Simulation summary

CMo2N3Zr2 [Cmmm], on the lattice of Zr2Nb2CN3
functional: MS-B86bl
density of states within about 0.2 eV of the Fermi level: 0.528 states/eV per atom